r²SCAN+rVV10 gives HfCl4 adsorbed on a full inhibitor layer of 1,2,4-triazole (bound by triazole → C2H2N3* + ½ H2; 5.4 per nm²), less one molecule per cell, on pristine Cu(111) (simulation cell cross-section 1.48 nm²) (remark: the inhibitors move aside, over an unknown barrier) a shortest Cl–Cu distance between the molecule and the surface (Cl in the molecule, Cu in the surface) of 2.43 angstrom, a minimum interatomic distance between Hf of the adsorbed molecule and N of the inhibitor layer of 2.33 angstrom, a z-position of the precursor Hf relative to the top heavy atom of the undisturbed layer of 0.8 angstrom and a net Bader charge of the adsorbed molecule of -0.01 e.